Simulation summary

germanium (100)-(2×1) surface, dimer dangling bonds each saturated by one H, reaction Ge-H* + BCl3 → Ge-BCl2* + HCl (ligand exchange on a hydrogen-ended surface), 1.28 nm² cell by transition-state theory on ωB97M-V//r2SCAN+rVV10 (remark: not checked against measurements) -> log10 of the rate of crossing the barrier in s⁻¹ (from the gas at 1 Torr, per free site, 100 °C) -15.7, log10 of the rate of crossing the barrier in s⁻¹ (from the gas at 1 Torr, per free site, 200 °C) -12.0, log10 of the rate of crossing the barrier in s⁻¹ (from the gas at 1 Torr, per free site, 300 °C) -9.5, log10 of the rate of crossing the barrier in s⁻¹ (from the gas at 1 Torr, per free site, 400 °C) -7.7, log10 of the rate constant of crossing the barrier in s⁻¹ (from the adsorbed state, 100 °C) -7.0, log10 of the rate constant of crossing the barrier in s⁻¹ (from the adsorbed state, 200 °C) -2.7